Calculated properties

According to HSE06, interstitial As in zinc-blende BP (space group F-43m) (charge -1) (remark: from a small supercell, whose images affect the defect strongly) has a 2nd shortest As-P interatomic distance around As of 2.49 Å, a bond-stretching force constant between arsenic and its 2nd closest phosphorus atom of 5.1 eV/Å², a 3rd shortest As–P interatomic distance of 2.54 Å and an As–P stretching force constant for the 3rd nearest P atom of 4.9 eV/Å². At the HSE06 level, an arsenic substitutional on gallium in gallium phosphide (neutral charge state) (remark: from a small supercell, whose images affect the defect strongly) shows an As–P distance to the 4 nearest P neighbors of 2.49 Å. According to r²SCAN, an arsenic substitutional on aluminum in B3 aluminum phosphide (net charge +2 e) has an As–P distance to the 4 nearest P neighbors of 2.36 Å and a harmonic arsenic–phosphorus stretch constant for the 4 closest phosphorus atoms of 5.6 eV/Å².